Simulation summary

1. interfacial B at coincident Cu(111)/Ru(0001), one solute atom per 0.72 nm², with Ru strained -2.7% and -2.7% to fit a 13:12 surface-cell match at 16.1° rotation: r²SCAN (remark: not checked against measurements; an idealized interface, with no sites tried inside the Ru) energy change on moving the solute from an interstitial site in bulk Cu to the most stable segregation site -1.69 eV
2. B at the Σ11 (113)[1-10] symmetric tilt grain boundary of fcc Cu, 1 solute atom per 0.85 nm²: RPBE (remark: the same calculation in r2SCAN missed its lab check) energy change on moving the solute from an interstitial site in bulk Cu to the most stable segregation site -0.97 eV
3. H at the Cu(111)/C-terminated 3C-SiC(-1-1-1) coincidence interface, areal solute density 1/0.72 nm⁻², commensurate 13:9 surface cells, θ = 13.9°, ε(SiC) = -1.4%, -1.4%: r²SCAN (remark: not checked against measurements; an idealized interface, with no sites tried inside the SiC) energy change on moving the solute from an interstitial site in bulk Cu to the most stable segregation site -0.48 eV
4. C at the Cu/SiO2 coincidence phase boundary, (111) plane of Cu against the O-terminated (0001) plane of α-quartz SiO2, areal solute density 1/0.66 nm⁻², commensurate 4:1 surface cells, θ = 0°, ε(SiO2) = 2.8%, 2.8%: GGA-PBEsol (remark: not checked against measurements; an idealized interface, with no sites tried inside the SiO2; a lower, rearranged form isn't counted) energy change on moving the solute from an interstitial site in bulk Cu to the most stable segregation site -0.56 eV